First-principles data

With DFT (r2SCAN), we obtain for the (21-30) surface of LaPd3Pt2 (P6/mmm) an E_surf of 1.51 J/m^2.
Calculations on the (10-12) surface of ZrTi2O6 (P-31m) with DFT (r2SCAN) yield an E_surf of 1.04 J/m^2.
Calculations on the (110) surface of Ta3Si4 (I4/mmm) with DFT (r2SCAN) yield an E_surf of 2.06 J/m^2.
Calculations on the (111) Al16 Hf6 Pd7 surface (Fm-3m) with DFT (r2SCAN) yield an E_surf of 1.69 J/m^2.
Calculations on the (100) Al1 La2 Zn5 surface (Amm2) with r2SCAN+rVV10 yield an E_surf of 1.32 J/m^2.
With DFT (r2SCAN), we obtain for the (101) Ga24 O48 Si5 Zr1 surface (P2/m) an E_surf of 0.84 J/m^2.
Calculations on the (12-1) Lu16 O16 Se7 Te1 surface (C2/m) with DFT (r2SCAN) yield an E_surf of 0.70 J/m^2.
Calculations on the (101) surface of KWN2 (I-42d) with r2SCAN+rVV10 yield an E_surf of 0.56 J/m^2.
Calculations on the (100) surface of Ca7PbTi8O24 (I-4m2) with DFT (r2SCAN) yield an E_surf of 1.15 J/m^2.
With DFT (r2SCAN), we obtain for the (10-17) surface of Li4Ta3NbO12 (R3) an E_surf of 1.32 J/m^2.
With DFT (r2SCAN), we obtain for the (011) surface of Zr2Co2Zn (Immm) an E_surf of 2.06 J/m^2.
With r2SCAN+rVV10, we obtain for the (031) surface of BaTiO3 (Amm2) an E_surf of 1.43 J/m^2.